DFT-HSE06 predicts that the (11-20) surface plane of dihafnium sulfide (space group P6_3/mmc) (10.0 Å film) has a calculated band gap of 0.0 eV.
DFT-HSE06 gives the (11-20) surface plane of Sc2MgSe (space group R-3m) (7.2 Å film) a calculated band gap of 0.0 eV.
r²SCAN+rVV10 predicts that the (100) surface plane of Ni2ScGe2 (space group I4/mmm) (3.9 Å film) has a calculated band gap of 0.0 eV.
DFT-PBEsol predicts that the (11-20) surface plane of CuPtBa2 (space group R3m) (4.4 Å film) has a calculated band gap of 0.0 eV.
DFT-HSE06 gives CdCa2Sb2 (space group Pnma) a calculated band gap of 0.9 eV.
rSCAN predicts that ordered In0.5Ga0.5Se (space group P4/mmm) has a calculated band gap of 0.0 eV.
SOGGA gives the (101) surface plane of Sn2Cu4Sr (space group I4/mcm) (14.0 Å film) a calculated band gap of 0.0 eV.
MS1 predicts that the (100) surface plane of Zn6Ir3Mg2 (space group C2/m) (8.6 Å film) has a calculated band gap of 0.0 eV.
DFT-HSE06 predicts that the (110) surface of TiRuRhIn (space group F-43m) (4.4 Å film) has a calculated band gap of 0.0 eV.
DFT-HSE06 gives BaSr2Zn4 (space group Immm) a calculated band gap of 0.0 eV.
DFT-PBEsol predicts that the (001) surface of Mg5In6Al (space group Immm) (6.8 Å film) has a calculated band gap of 0.0 eV.
optB86b-vdW predicts that the (110) surface of Ru2NiAl2 (space group I4mm) (4.2 Å film) has a calculated band gap of 0.0 eV.
DFT-HSE06 gives a (110) film of PdPtMo (about 11 Å thick (on the ordered crystal's own axes), with Ni for the outermost Pd) a calculated band gap of 0.0 eV.
DFT (LDA) predicts that the (11-20) surface plane of AuSr2N (space group R-3m) (7.6 Å film) has a calculated band gap of 0.3 eV.
HSE12 gives the (110) surface plane of Ir4Ti4Zr5 (space group I4/m) (14.9 Å film) a calculated band gap of 0.0 eV.
DFT-r2SCAN gives the (100) surface plane of ordered GaP0.8Sb0.2 (space group I-4) (17.6 Å film) a calculated band gap of 1.4 eV.